DFT results

Task: estimate the r2SCAN+D4 result for RbNaCd2P2 (P4mm) (on the lattice of RbNaMg2P2) (remark: without LO-TO splitting).
Answer: top optical phonon 267 cm⁻¹

Task: estimate the r2SCAN meta-GGA result for Cr2Ti (Fd-3m) ([111] axis strained uniaxially by +1%) (remark: without LO-TO splitting).
Answer: top optical phonon 408 cm⁻¹

Q: What does DFT (PBEsol) give for Ba4N2HI (R-3m) (remark: without LO-TO splitting)?
A: The top optical phonon is 705 cm⁻¹.

Task: estimate the r2SCAN meta-GGA result for Bi3Mg4K (P4/mmm) (remark: without LO-TO splitting).
Answer: top optical phonon 262 cm⁻¹

Q: What does DFT (PBEsol) give for BiIn2Ni4Ti4Sb (I-4) ((001) in-plane biaxial strain of -1.5%) (remark: without LO-TO splitting)?
A: The top optical phonon is 278 cm⁻¹.

Q: What does r2SCAN meta-GGA give for InPO4 (I41/amd) (remark: without LO-TO splitting)?
A: The top optical phonon is 1055 cm⁻¹.

Task: estimate the r2SCAN meta-GGA result for β-MoB ((010) in-plane biaxial strain of +0.5%) (remark: without LO-TO splitting).
Answer: top optical phonon 680 cm⁻¹

Task: estimate the DFT (PBEsol) result for InScBi2O (P4/mmm) (remark: without LO-TO splitting).
Answer: top optical phonon 501 cm⁻¹